Simulation summary

## near-interface C dangling bond (three C–Si back bonds) in model 3 of polar-face 4H-SiC/SiO2 after H addition, d = 0.9 Å into 4H-SiC, interface 2: SiO2/C-face 4H-SiC(000-1)
HSE06 hybrid DFT results
remark: one site in one model; a lower structure may be missing; this method missed its lab check
binding energy (positive if bound) relative to interstitial H 5.0 Å into the 4H-SiC (Fermi level at the VBM of 4H-SiC): 2.64 eV
binding energy (positive if bound) relative to interstitial H 5.0 Å into the 4H-SiC (Fermi level at mid-gap of 4H-SiC): 4.21 eV
binding energy (positive if bound) relative to interstitial H 5.0 Å into the 4H-SiC (Fermi level at the CBM of 4H-SiC): 1.82 eV